Compound	Symmetry	System	Method	Remark	Result
isolated neutral V–I diatomic system	-	lowest state identified, spin-unrestricted SCF	scalar-relativistic r2SCAN	-	⟨S²⟩ value at R = 1.3 Å 12.02; ⟨S²⟩ value at R = 1.4 Å 6.04; ⟨S²⟩ value at R = 1.5 Å 6.05; ⟨S²⟩ value at R = 1.6 Å 6.04; ⟨S²⟩ value at R = 1.8 Å 6.04; ⟨S²⟩ value at R = 2 Å 6.03
cristobalite-like GeSe2	I-42d	point defect C_i	r2SCAN+rVV10	-	shortest C–Se bond length, q = +2 1.82 Å; shortest C–Se bond length, q = +1 1.76 Å; shortest C–Se bond length, q = 0 1.76 Å; shortest C–Se bond length, q = -1 1.80 Å; shortest C–Se bond length, q = -2 1.81 Å
HfCo2Si2	I4/mmm	r2SCAN structure	r2SCAN + Boltzmann transport with a constant relaxation time	this method missed its lab check on Hall coefficients for a constant mean free path; a component's sign depends on the scattering that is assumed	initial slope dρ_H/dB of the ordinary Hall resistivity for B ∥ a at 295 K (negative if electron-like) 1.44 ×10⁻¹⁰ m³/C; ordinary part of the weak-field Hall coefficient at 295 K for H//c (RH < 0 if electron-like) 1.52 ×10⁻¹⁰ m³/C; ordinary Hall coefficient R0 in the weak-field limit at 295 K, averaged over directions (negative for electron-like carriers) 1.47 ×10⁻¹⁰ m³/C
amorphous In-Zn oxide (In:Zn = 2:1)	-	In atom (neighbours O at 2.07, 2.08, 2.11, 2.27 and 2.35 Å; nearest metal In at 2.94 Å; 2.29 Å from the defect) at an O vacancy (charge +1; the missing O was bonded to 4 In; nearest metals In at 2.0 Å, In at 2.3 Å, In at 2.4 Å, In at 2.8 Å and Zn at 3.7 Å)	HSE06 on r2SCAN geometries	not checked against measurements; a learned potential made the glass; the structure isn't a minimum in HSE06; it may ionize in a larger cell; this method's Ga and In couplings were 30 to 70% too small in two measured radicals; the isotropic part lacks core polarization; this form is never the stable one in HSE06	¹¹⁵In isotropic hyperfine coupling constant 54.8 MHz; principal ¹¹⁵In hyperfine coupling constant of least magnitude 46.8 MHz; ¹¹⁵In hyperfine coupling tensor principal component (intermediate in magnitude) 47.7 MHz; strongest principal hyperfine coupling to the indium-115 nucleus 70.0 MHz
HfO2	P2_1/c	baddeleyite lattice, a < b < c, β = 100°, stretched along [001], other σij = 0	r²SCAN	this method missed its lab check	ideal tensile strength σ_ideal at the first Cauchy stress maximum 16.9 GPa; ideal strength normalized by Young's modulus 0.084
gas-phase dissociation BH2(OMe) → BH(OMe) + H	-	-	ωB97M-V//ωB97X-D3(BJ)	not checked against measurements	bond dissociation energy D_0 4.47 eV
intact Hf–O bond near the amorphous HfO2/amorphous In2O3 interface	-	1.5 Å into the amorphous HfO2 from interface 2, total charge 0, reaction: among the atoms of Hf-O + H2, a step that breaks In-O, In-O, In-O, In-O, In-O, O-Hf and H-H and forms In-O, In-O, In-O, In-O, In-O, In-O, In-O, O-H and O-H	r²SCAN	one path at one site in one model; a more direct path may be much lower; an end point may not be fully relaxed; may include a change elsewhere in the stack; more than one step, with one saddle converged; not checked against measurements	energy barrier from the initial state to the transition state 0.98 eV
diamond cubic Si	-	V_Si–Ga_Si center, spin magnetic moments of 1 and 2 μB in charge states 0 and -1, respectively	HSE06	the spin is unsure; such values missed their lab check	full width at half maximum of the emission band at 0 K for electron capture at charge 0 0.13 eV; FWHM at 0 K of the luminescence from hole capture by a centre of charge -1 0.09 eV
FeCl(CO)⁻ + CO channel of dissociative attachment to FeCl(CO)2 in the gas phase	-	-	B2GP-PLYP-D3(BJ)//ωB97X-D3(BJ)	not checked against measurements; a ground state's spin is unsure; spin-contaminated	thermodynamic energy threshold E_thr at 0 K -0.54 eV
the sublimation Hf2(C6H18N4Si)2(NMe2)4(s) → Hf2(C6H18N4Si)2(NMe2)4(g) (C6H18N4Si has SMILES CN(C)[Si]([N-2])(N(C)C)N(C)C)	-	molecular crystal, space group P21/c, 2 formula units per primitive cell	r2SCAN-D4//rev-vdW-DF2	the same calculation in rev-vdW-DF2 missed its lab check on differences between like compounds	electronic energy change on sublimation (no vibrational terms) 168.6 kJ mol⁻¹; enthalpy of sublimation at 298 K 165.1 kJ mol⁻¹; change in D4 dispersion energy on sublimation (static, gas minus crystal) 113.8 kJ mol⁻¹
gaseous Ru(dmbd)	-	name: (2,3-dimethylbutadiene)ruthenium	ωB97X-D3(BJ)	-	net Hirshfeld charge on the Ru atom 0.29 e; Hirshfeld charge on the 2,3-dimethylbutadiene ligand -0.30 e
4H-SiC(0001) passivated with one OH group per surface silicon	-	gain peak (mostly the antisymmetric deformation of CH3 bonded to Si; the higher in wavenumber of 2 such) in the infrared difference spectrum (after less before, reacting groups only, field normal to the surface, 20 cm-1 line width) of the step O-H* + SiMe3(NMe2) → O-SiMe3* + HNMe2, computational cell 1.0 nm² in area	r2SCAN+rVV10	an idealized termination; the product may have lower forms	harmonic normal-mode frequency 1480 cm^-1
CaTiO3 (perovskite)	-	(001) film clamped to the lattice of LaNiO3, space group P21/m, pseudocubic axes a ≤ b, single domain at 0 K and fixed strain	LDA	the same calculation in r2SCAN+rVV10 missed its lab check; functionals disagree over twofold along one direction; r2SCAN+rVV10 overestimates undoped CaTiO3's permittivity	smallest principal component of the static permittivity tensor 147; middle eigenvalue of ε_static 160; maximum static dielectric eigenvalue ε_max 231
supported cluster of 3 iridium atoms on bare β-Mo2N(001)	-	no reaction with the surface	PBEsol	the same calculation in r2SCAN+rVV10 missed its lab check; rests on an intact structure that is metastable against reacting with the surface	energy of the heaped or upright form less the flat-lying form 0.35 eV
zinc and zirconium co-doped AlN, rocksalt phase, at 8.33% and 8.33% of the cation sites, respectively	-	fully relaxed Al40Zn4Zr4N48 supercell, one special quasi-random structure	r²SCAN	the same calculation in r2SCAN+rVV10 missed its lab check	relative energy with respect to the wurtzite phase 339.1 meV per formula unit
ligand redistribution Al(CH3)2Cl(g) + Si2H6(g) → AlH(CH3)Cl(g) + CH3SiH2SiH3(g)	-	-	transition-state theory with Eckart tunneling on CCSD(T)//ωB97X-D3(BJ)	not checked against measurements	log10 k_HPL at 100 °C (k in cm³/molecule/s) -29.9; log10 k_HPL at 200 °C (k in cm³/molecule/s) -26.8; log10 k_HPL at 300 °C (k in cm³/molecule/s) -24.7; log10 k_HPL at 400 °C (k in cm³/molecule/s) -23.2
Si32C16O48H32 supercell representing OSG (SiCOH) with one CH2 bridge per three oxygen bridges	-	one HF molecule, at rest in the deepest energy well of a single cell, centered 2.26 Å from the closest atom of the undisturbed matrix, with a closest contact of 1.65 Å between H and O	r2SCAN+rVV10	the glass is a bond-switching model	maximum guest harmonic frequency in the frozen-host approximation 3430 cm^-1; guest harm. vib. freq. (2nd highest, glass fixed) 810 cm^-1; 3rd highest harmonic normal-mode frequency of the gas species with the glass network fixed 700 cm^-1; 4th highest harmonic vibrational wavenumber of the guest in the rigid glass 190 cm^-1; 5th highest harmonic vibrational wavenumber of the guest in the rigid glass 90 cm^-1; 6th highest harmonic vibrational wavenumber of the guest in the rigid glass 30 cm^-1
clean ruthenium (0001) surface	-	reaction Ru(dmbd)(CO)3 → C9H9O3Ru* + H* (by C-H scission; Ru(dmbd)(CO)3 = tricarbonyl(2,3-dimethylbutadiene)ruthenium) at a full inhibitor layer of trimethoxy(propyl)silane (bound by Si(nPr)(OMe)3 → SiC6H15O3* + ½ H2; 1.9 per nm²), 1.57 nm² of surface per supercell	r2SCAN+rVV10	not checked against measurements; the inhibitors move aside, over an unknown barrier	energy change of reaction from isolated reactants to adsorbed products 0.13 eV
gaseous RuF3	-	name: ruthenium trifluoride	ωB97M-V//ωB97X-D3(BJ)	not checked against measurements	vertical IP 11.12 eV; vertical first electron affinity 2.54 eV; EA_ad 2.99 eV; E(neutral) − E(anion) at the anion's equilibrium geometry 4.02 eV
Al(dmap)I2 adsorbed on Al-terminated θ-CuAl2(001)	-	dmap: 1-dimethylamino-2-propoxide	r2SCAN+rVV10//rev-vdW-DF2	the same calculation in rev-vdW-DF2 missed its lab check; some starts fell apart, so it may be short-lived	surface binding energy of the adsorbate, Eb (negative if bound) -2.18 eV; formation energy (against Al(s), CH4(g), H2O(g), NH3(g), HI(g) and H2(g)) -1.06 eV
the gas-phase dissociation TiOCl → TiO + Cl	-	-	CCSD(T)//ωB97X-D3(BJ)	not checked against measurements; some of this molecule's thresholds have a large triples correction	bond dissociation energy D_0 4.63 eV
bare TiN(100)	-	hexamethyldisilazane adsorbed, 1.16 nm² cell	transition-state theory on rev-vdW-DF2//r2SCAN+rVV10	not checked against measurements	kB T² d ln k_des/dT for molecular desorption at 250 °C 0.68 eV; 150 °C rate constant for desorption as the intact molecule, as log10(k/s⁻¹) 10.5; 250 °C rate constant for desorption as the intact molecule, as log10(k/s⁻¹) 12.1
Mg-Hf co-doped wurtzite AlN with 16.7% Mg and 16.7% Hf on the cation sites	-	(0001)-oriented film at -1% biaxial strain, single Al32Mg8Hf8N48 special quasirandom structure	PBEsol	the same calculation in r2SCAN+rVV10 missed its lab check	εxx^∞ (x ⊥ c) 5.20; high-frequency relative permittivity ε∞ along c 5.49
gas-phase dissociative ionization e⁻ + MoCpH(CO)3 → MoH(CO)3 + Cp⁺ + 2 e⁻	-	-	B2GP-PLYP-D3(BJ)//ωB97X-D3(BJ)	not checked against measurements	thermodynamic energy threshold E_thr at 0 K 13.54 eV